{"formula": "bare GaN(10-10)", "case": "surface Ga atom (bonded to 3 N, and to O of the adsorbate; 0.1 Å below the adsorbate-free surface's top heavy atom; one of 5 alike) beside reacted W(CO)6 (split into C6O5W (on Ga and N) and O (on Ga)), coverage 1.01 per nm²", "xc": "r²SCAN on r²SCAN+rVV10 geometries", "remark": "other products may be lower", "net Bader charge of the gallium atom in the ground state [e]": 1.63, "atoms-in-molecules (AIM) charge on Ga with the core vacancy present and its charge counted [e]": 1.93, "spread of initial-state Ga 2p3/2 binding-energy shifts over like sites (maximum minus minimum) [eV]": 0.66}
{"formula": "gallium(III) arsenide", "case": "S_As-Ga_As, in the q = -1 charge state", "xc": "r²SCAN", "partial charge q from Bader analysis of one Ga atom 4.2 Å away from the defect center, the higher in signed value of 2 types there [e]": 0.76, "mean QTAIM charge q(As) of 5 atoms 5.3 Å from the centre of the defect [e]": -0.67, "mean QTAIM charge q(As) of 2 atoms 5.4 Å from the centre of the defect [e]": -0.67, "net atomic charge from Bader analysis for one As atom 6.0 Å from the center of the defect [e]": -0.67}
{"formula": "beta-gallia", "sg": "C2/m", "case": "O_i-Hf_Ga, charge +1, on the Ga site with 6 O at 1.94 to 2.07 Å and the O site with 3 Ga at 1.84 to 1.94 Å, atom: Ga with 5 O at 1.82 to 2.05 Å, 2.1 Å from the defect", "xc": "r²SCAN", "net Bader charge on Ga in the ground state [e]": 1.96, "change in Ga Bader charge relative to the perfect crystal [e]": 0.05}